Simulation summary

According to DFT-r2SCAN, a (110) slab of Au₅Ag₄Al [No. 123] (film thickness 4.2 Å) has a mean distance to the nearest neighbour of 2.767 Å, a distance between the film's outermost nuclei of 2.704 Å and a shortest distance between two atoms of 2.582 Å.
According to GLLB-SC, TiSnS₃Se [No. 6] has a hole mass (harmonic mean over directions) of 0.460 m_e.
At the HISS level, a (100) slab of Cu₃InSe₄ [No. 121] (film thickness 14.0 Å) shows a work function of 5.57 eV.
According to DFT-PBEsol, MgHg₃Se₄ [No. 215] has a computed gap between filled and empty levels of 0.000 eV.
At the DFT-r2SCAN level, an isolated sheet of SnZnTe₂ [No. 186] (2L) (remark: doubtful) shows an ionization potential of 5.90 eV.
According to DD-PBE0, indium at the tin position (InSn) in calcium orthostannate [No. 74] (1-in-4 replacement) has a computed widest gap near the Fermi level of 3.349 eV, a computed gap between filled and empty levels of 1.210 eV, a net spin moment of the cell of 1 μB and a largest spin moment on one atom of 0.322 μB. When undoped Ca2SnO4 (Pbam) is measured, the band gap is 5.05 eV.
According to DFT-r2SCAN, Y₂PdAg [No. 123] has a formation energy of -0.62 eV/atom.
At the DFT-r2SCAN level, a (100) slab of SrPd₂Au₄ [No. 139] (film thickness 10.4 Å) shows a mean distance to the nearest neighbour of 2.782 Å, a distance between the film's outermost nuclei of 9.631 Å and a shortest distance between two atoms of 2.677 Å.
According to DFT-PBEsol, a slab model of the (110) surface of TaNbCrRu (thickness of about 11 Å, with substitution of the outermost Cr by V) has a magnetic moment of 0.13 μB/atom.
At the BEEF-vdW level, a (101̄0) slab of ZrPo [No. 194] (film thickness 6.5 Å) (remark: doubtful) shows a density of states within about 0.2 eV of the Fermi level of 0.500 states/eV per atom.
At the rVV10 level, TaNb2MoS8 [P-6m2] shows a lattice constant a of 3.333 Å and a lattice constant c of 24.66 Å.
According to PET-OMAD-S (machine-learned potential), Au₃Ag₂ [No. 83] has an elastic constant C44 of 39.00 GPa, a Poisson's ratio (Hill average) of 0.387, a longitudinal speed of sound in a polycrystal of 3.370 km/s, a transverse speed of sound in a polycrystal of 1.445 km/s and an elastic Debye temperature of 189.8 K.